DFT results

With r2SCAN, we obtain for Na5TaO5 in C2/c a static dielectric constant κ of 7.0.

With r2SCAN, we obtain for rankinite (tricalcium disilicate) (remark: without LO-TO splitting) a highest optical phonon frequency at Γ of 1050 cm⁻¹.

Calculations on Ho3TaO7 in C2221 with r2SCAN yield a ρ of 9.10 g/cm^3 and a ΔE vs. competing phases of -6 meV/atom.

Calculations on InZrN2 in R-3m with PBE yield a formation energy of -0.52 eV atom⁻¹.